First-principles data

[PBEsol] A15 V3Pd (Pm-3n), Ag substituting for Pd, 1 in 8: substitutional energy = 1.61 eV
[r2SCAN+SOC] Y6Sb5Se (C2/m), neutral point defect V_Y (site 2 of 2), relative to the pure elements, supercell of 36 atoms (remark: doubtful: it includes the strain energy of another functional's geometry): formation energy = 3.67 eV